Crystal  Symmetry  Theory  Volume [Å³ per atom]
RbTlIn₂I₂Cl₂  P2/m, monoclinic  optB88-vdW  40.4
AuCu₅Sn₆  R-3, rhombohedral  r2SCAN  19.3
InBi₃S₂SeTe₃  Imm2, orthorhombic  r2SCAN  29.4
YSc₃Ni₄  R-3m, rhombohedral  PET-OMat-S (machine-learned potential)  16.8
Mg₂Ni₃O₈  C2/m, monoclinic  HSE06  9.6
Sr₂PdAg  P4/mmm, tetragonal  PBEsol  26.2
Cs4Mg2Cd2Sb3As  Fmm2  PBEsol  34.1
ZrMoSi  Fmmm, orthorhombic  r2SCAN  17.2